Computed values

InNbS2 (space group P-6m2)
functional: r2SCAN+rVV10
computed E_gap: 0.00 eV